According to LAK on r²SCAN geometries, an O atom (bonded to 3 In and 1 Zn; 3.88 Å from the defect) at interstitial H (charge +1; as a hydroxyl; nearest metals Ga at 2.4 Å, In at 2.6 Å, Zn at 3.2 Å, Zn at 3.4 Å and Ga at 3.8 Å) in low-density amorphous InGaZnO4 (5.24 g/cm³) (remark: such values missed their lab check; a learned potential made the glass; the structure isn't a minimum in HSE06) has an electric quadrupole coupling constant C_Q of the O-17 nucleus of 3.36 MHz.